Simulation summary

crystal; space group; system; theory; result; experiment
CuCdI3; R-3m; -; optB86b-vdW; calculated bandgap 0.88 eV; -
ErPdGa2; Cmcm; -; r2SCAN; "density ρ 9.56 g/cm³; formation energy ΔEcp relative to the most competing phases -35 meV/atom; N(EF) 0.38 per eV per atom"; -
Na–O in Al18Ga18N36; -; -; HSE06 momentum matrix elements and transition energies; radiative Cn 0.246 10⁻¹³ cm³/s; -
RbScTe2; R-3m; -; r²SCAN with spin-orbit coupling; "spin splitting at the top of the valence band with the r2SCAN meta-GGA 0.000 meV; valence-band-edge Rashba constant calculated with r²SCAN 0.00 eV Å; r2SCAN spin splitting at the conduction band minimum 0.000 meV; Rashba parameter at the conduction band minimum (r2SCAN) 0.00 eV Å; valence-band-edge valley splitting calculated with r²SCAN 0.000 meV"; -
α-arsenic selenide; -; -; HSE06; calculated bandgap 2.00 eV; band gap = 2.1 eV (crystalline)
SrRhGe; Pnma, #62; (001) facet; r2SCAN; surface energy σ 0.50 J/m2; -
Mg8Os3SiH18; Pm-3m; -; r2SCAN; "density ρ 4.75 g/cm³; formation energy ΔEcp relative to the most competing phases 5 meV/atom; cohesive energy Ec 3.20 eV/atom"; -
spinel Y2MgTe4; -; -; an optimally tuned hybrid (PBE-based, with a spin-orbit correction); calculated lowest direct band gap minus fundamental band gap from the optimally tuned hybrid 0.00 eV; -
radium telluride; Fm-3m, #225; -; r²SCAN+rVV10; average volume per atom 46.9 Å³/atom; -
GaN doped with zinc; -; -; VASP (PBE+U); h⁺ capture barrier 0.0383 eV; -
ZnAlF5; C2/c, #15; -; r²SCAN, with faces that PET-OMat relaxed and DFT didn't; nanoparticle formation energy at a size of 5 nm, from slabs relaxed only with a machine-learned interatomic potential -3.232 eV/atom; -
WS2 (dopant: Ta, doping density: 10^20/cm³, growth: 900 °C at anion share 0.6); -; -; HSE06 defect energies with mass action; "log10 of the hole concentration in cm⁻³ 18.91; solute supersaturation Δμ -0.529 eV"; -
manganese chloride; P-3m1, #164; -; r²SCAN+rVV10; "density ρ 3.10 g/cm³; formation energy ΔEcp relative to the most competing phases -411 meV/atom; cohesive energy Ec 3.70 eV/atom"; "MnCl2 (R-3m): cohesive energy = 3.5 eV per atom (heats of formation); MnCl2 (scacchite, R-3m): density = 2.977 g/cm³ (given as specific gravity)"
Bi2MnO6; P312, #149; -; r²SCAN+U; average volume per atom 13.3 Å³/atom; -
Li7AlTa2O10; P-1, #2; -; r2SCAN; average volume per atom 9.0 Å³/atom; -
NV⁻ in diamond at (−1.5, +1.5, 0)% strain, 0.685% ¹³C; -; -; VASP (PBE) and PyCCE; "a_iso(¹³C) at C1 104 MHz; number of nuclear memories per center 0.204; spin dephasing time T2* 3.41 µs; Hahn-echo coherence time T2 1.43 ms"; -